First-principles data

compound	symmetry	system	functional	remark	surface energy [J/m2]
O6Ta2Ti(011) surface	P-1	-	r²SCAN	-	1.4
K3SbS4	I-43m	(310) surface	r²SCAN	perhaps lowered by a distortion	0.4
NTa2Ti(110) surface	P4/nmm	-	r²SCAN	-	2.1
CoAl3O6	R3	(0001) surface, no spin	r²SCAN	may be polar	2.2